Calculated properties

amorphous Al2O3 with 7.2 OH per nm², reaction C5H15N2Si* + H* → CH4 + C4H12N2Si* at a full inhibitor layer of tris(dimethylamino)(methyl)silane (bound by SiMe(NMe2)3 + H* → SiC5H15N2* + C2H7N; 1.8 per nm²), 1.11 nm² cell
functional: transition-state theory on optB88-vdW//r2SCAN+rVV10
remark: r2SCAN+rVV10 missed its lab check on layers' densities and losses; one patch of a glass that a learned potential made; the slab has a lower form; with estimated vibrations
log10 of the forward reaction rate constant in s⁻¹, T = 250 °C: -0.7

a-Si3N4 slab terminated by NH2 (4.3 nm⁻²) and NH (4.3 nm⁻²), reaction C3H7Cl2Si* + H* → C3H8 + Cl2Si* at a full inhibitor layer of trichloro(propyl)silane (bound by Si(nPr)Cl3 + H* → SiC3H7Cl2* + HCl; 2.6 per nm²), 1.16 nm² cell
functional: transition-state theory on HSE06-D3(BJ)//r2SCAN+rVV10
remark: r2SCAN+rVV10 missed its lab check on layers' densities and losses; its edge-sharing tetrahedra may be unusually reactive; one patch of a glass that a learned potential made; the slab has a lower form; with estimated vibrations
log10 of the forward reaction rate constant in s⁻¹, T = 250 °C: -18.0